HSE06+SOC run on Ge0.9375Sn0.0625/Si0.625Ge0.375 on Si0.375Ge0.625(001) finished: conduction band offset (second layer relative to the first layer) = -0.324 eV, valence band offset (first layer relative to the second layer) = 0.674 eV, calculated band gap Eg of the first layer = 0.500 eV, calculated band gap Eg of the second layer = 0.849 eV
HSE06+SOC run on Zn0.0625Cd0.9375Se/Cd0.3125Mg0.6875Se on a (001) MgSe0.6875Te0.3125 substrate finished: conduction band offset (second layer relative to the first layer) = 0.762 eV, valence band offset (first layer relative to the second layer) = 0.445 eV, calculated band gap Eg of the first layer = 1.41 eV, calculated band gap Eg of the second layer = 2.62 eV